HSE06 run on theta-Al2O3 in C2/m, F on O's site next to F on O's site, charge -1, spin 1/2, on the O site with 3 Al at a mean 1.83 Å and the O site with 3 Al at a mean 1.79 Å, about C1 symmetry, nucleus: O with 3 Al at 1.75 to 1.90 Å, 3.06 Å from the atom with the most spin finished: principal ¹⁷O hyperfine value (smallest in size) = -35.7 MHz, principal ¹⁷O hyperfine value (middle in size) = -35.7 MHz, principal ¹⁷O hyperfine value (largest in size) = -50.2 MHz, core-polarization part of the isotropic ¹⁷O hyperfine coupling = 3.18 MHz
HSE06 run on monoclinic HfO₂, N interstitial defect complexed with a Ti dopant on a Hf site, charge 0, spin 1/2, about C1 symmetry, nucleus: O with 1 Ti at 2.04 Å and 2 Hf at 2.04 Å, 2.61 Å from the atom with the most spin (remark: this charge is never the stable one) finished: principal ¹⁷O hyperfine value (smallest in size) = -3.45 MHz, principal ¹⁷O hyperfine value (middle in size) = -3.68 MHz, principal ¹⁷O hyperfine value (largest in size) = -15.3 MHz, core-polarization part of the isotropic ¹⁷O hyperfine coupling = 3.03 MHz